H_i in the interfacial region of HfSiO₄ on Si(001), 6.8 Å into the amorphous HfSiO4 from interface 1, the upper (001) face of Si against HfSiO4, bonded to 1 O at charge +1, bonded to 1 Hf at charge -1; r2SCAN (remark: one site in one model; the same calculation in HSE06 missed its lab check); transition level above valence band of Si (+1/-1) 0.61 eV
copper on the silicon site near the SiO₂/silicon(001) interface, in the silicon, 3.6 Å away from interface 1; HSE06 (remark: one site in one model; one charge is only metastable); transition level above valence band of Si (+1/0) -0.06 eV; transition level above valence band of Si (-1/-2) 1.17 eV